formula; symmetry; system; method; DOS within ~0.2 eV of E_F [states/eV per atom]
Sr2Ag; Pnnm, #58; 2 GPa; r²SCAN; 0.689